DFT results

[DFT (LDA)] L12 NbRu3, under 7.5 GPa: density of states within about 0.2 eV of the Fermi level = 1.041 states/eV per atom, mean Fermi velocity = 5.191 10⁵ m/s, shear modulus (Hill average) = 157.4 GPa, Young's modulus (Hill average) = 410.7 GPa, elastic constant C11 = 488.5 GPa, elastic constant C12 = 279.9 GPa